Within LAK on r2SCAN geometries, an O atom (bonded to 1 In and 2 Ga; 2.75 Å from the defect) at an O vacancy holding one H (charge +1; as H on metal; the missing O was bonded to 2 In and 1 Ga; nearest metals Ga at 1.7 Å, In at 2.2 Å, In at 2.3 Å, In at 3.6 Å and In at 3.7 Å) in amorphous In-Ga oxide (In:Ga = 1:1) (remark: such values missed their lab check; a learned potential made the glass) is found to have a quadrupole coupling C_Q of ¹⁷O of 5.60 MHz. Within r2SCAN ΔSCF on r2SCAN+rVV10 geometries, a C atom (in C2H3O2; bonded to 2 O and C) of the adsorbed product of the step OH* + AcOH → OAc* + H2O on hydroxylated anatase TiO2(001) surface (4.7 terminal OH/nm²) (surface coverage 0.78 nm⁻²) (remark: the real surface's full reconstruction is left out; the product may have lower forms; less sure, as electrons probably drifted into a level that the hole pulls down) is found to have a core-level C 1s binding energy (from the vacuum level of the adsorbate-free surface, calibrated to one measured line) of 294.32 eV. A complex of Zn replacing In and Al replacing In in bixbyite In2O3 (charge 0, spin 1/2, on the In site with 6 O at a mean 2.18 Å and the In site with 6 O at a mean 2.19 Å, about C1 symmetry, nucleus: Al with 6 O at 1.91 to 2.02 Å, part of the defect, 1.99 Å from the atom with the most spin) was studied in DFT-HSE06 (remark: a lower, rearranged state exists), where its quadrupole coupling eQVzz/h of ²⁷Al equals 4.47 MHz, its field-gradient asymmetry η equals 0.84, its net spin on the atom (in its Voronoi cell) equals -0.009 electrons, its net s spin on the atom (in its PAW sphere) equals -0.002 electrons, its net p spin on the atom (in its PAW sphere) equals -0.004 electrons and its net d spin on the atom (in its PAW sphere) equals -0.002 electrons. In on Si's site next to Pt on Si's site in diamond cubic Si (Fd-3m) (net spin 0 μB at charge +1 and 1 μB at charge 0) was studied in DD-r2SCAN (remark: such values missed their lab check), where its vertical emission energy if radiative (electron capture at charge +1) equals 0.62 eV, its vertical photoionization energy (electron release from charge 0) equals 0.88 eV, its vertical emission energy if radiative (hole capture at charge 0) equals 0.27 eV and its vertical photoionization energy (hole release from charge +1) equals 0.53 eV. Within r2SCAN+rVV10, Pd_5/θ-TaN(0001) with 1 ML NH occupying the next N sites (non-reacted adsorption configuration) (remark: this method missed its lab check; a lower flat form between the capping groups may have been missed; the program warned about an electronic state; the slab's magnetism may be an artefact; an idealized termination) is found to have an energy of the heaped or upright form less the flat-lying form of -1.56 eV. One Kr atom in non-crystalline HfAl2O5 (most stable location in one simulation box, center-to-nearest-atom distance in undisturbed glass: 2.19 Å, shortest contact: Kr···O 2.75 Å) was studied in r2SCAN on r2SCAN+rVV10 geometries (remark: not checked against measurements; a learned potential made the glass), where its solution energy (from the free gas, negative if bound) equals 2.01 eV. interstitial C near the interface of SiO2 on 4H-SiC(1-100) (1.0 Å into the amorphous SiO2 from interface 2, bonded to 1 C + 3 Si at charge +2, bonded to 1 C + 2 Si at charge -2, Fermi level at the VBM of 4H-SiC, against graphite) was studied in DFT-r2SCAN (remark: one site in one model; not converged with the cell's size; its depth differs with its charge; not checked against measurements), where its formation energy (charge -2) equals 7.76 eV. The reaction S-H* + TiCl4 → S-TiCl3* + HCl (first ligand exchange) on Ge(100)-(2×1):SH,H with one SH and one H per dimer and the SH groups aligned along one side of the row (1.28 nm² supercell) was studied in RPBE//r2SCAN+rVV10 (remark: not checked against measurements), where its adsorption energy before reaction (negative if bound) equals 0.79 eV, its reaction energy (from the separated reactants to the separated products) equals 0.78 eV, its reaction energy (from the separated reactants to the separated products, at the best site found) equals 0.70 eV, its reaction energy (from the separated reactants to the adsorbed products, before desorption) equals 1.22 eV and its desorption energy of the gaseous product equals -0.43 eV. gaseous Sc(SMe)3⁺ (doublet, rearranged, cation of: tris(methanethiolato)scandium) was studied in ωB97X-D3(BJ), where its Hirshfeld charge on the Sc atom equals 0.55 e and its Hirshfeld spin population on the Sc atom equals 0.00. Mg on Si's site next to N on O's site in alpha-quartz SiO2 (P3221) (in its lowest form at each charge) was studied in DFT-r2SCAN (remark: its two charges lie on unlike sites or axes; not checked against measurements), where its transition level above valence band (+1/0) equals 1.57 eV. Interstitial Pt in GaAl7N8 (Cm) (ordered alloy) was studied in DFT-r2SCAN, where its distance from the Pt atom to its nearest neighbour, N (charge -2) equals 2.02 Å. Within HSE06 ΔSCF on r2SCAN+rVV10 geometries, a surface Zr atom (bonded to 6 O, and to Cl of the adsorbate; 1.1 Å below the adsorbate-free surface's top heavy atom; one of 2 alike) beside intact adsorbed TaCl5 on clean m-ZrO2(-111) (surface coverage 0.75 nm⁻²) (remark: its lab check passed, but had no case like this; less sure for a transition metal in a compound) is found to have a core-level Zr 3d5/2 binding-energy shift (relative to the substrate's own line) of 0.10 eV. The 54 Zn atoms in amorphous In-Zn-O with In:Zn = 1:3 (pristine, quenched model 7) was studied in DFT-r2SCAN (remark: such values missed their lab check; a learned potential made the glass), where its mean size of the quadrupole coupling C_Q of ⁶⁷Zn (over all) equals 18.9 MHz, its mean size of the quadrupole coupling C_Q of ⁶⁷Zn (over the 45 bonded to 4 O) equals 18.3 MHz and its mean size of the quadrupole coupling C_Q of ⁶⁷Zn (over the 8 bonded to 5 O) equals 19.0 MHz. The reaction AsH2C(CH3)3(g) → AsHC(CH3)3* + H* (dissociative adsorption; AsHC(CH3)3 goes to the Ga atom and H to the P atom) at the two atoms of one dimer (bare Ga and bare P) on clean mixed-dimer 2×4 reconstruction of GaP(001) (cell area 2.36 nm²) was studied in r2SCAN+rVV10 (remark: charges from the smooth valence density), where its Bader charge of the reacting Ga atom at the transition state equals 0.40 e, its Bader charge of the reacting P atom at the transition state equals -0.72 e, its Bader charge of the reacting As atom at the transition state equals 0.33 e and its Bader charge of the reacting H atom at the transition state equals 0.02 e. ZrO2 + 12.5 at.% Y + 6.25 at.% W (cation basis), orthorhombic Pbca, antipolar (fully relaxed Zr26Y4W2O64 supercell, one special quasi-random structure) was studied in DFT-r2SCAN (remark: not checked against measurements), where its energy relative to the polar Pca21 phase equals -1.9 meV per formula unit. the gas-phase oxidative addition RhCp + H2S → RhHCp(SH) was studied in PW6B95-D3(BJ)//ωB97X-D3(BJ) (remark: the same calculation in ωB97M-V missed its lab check on activation energies; part of the path wasn't followed, so the barrier may be higher), where its transition-state enthalpy at 298 K (relative to the separated reactants, triplet path) equals -90.1 kJ/mol.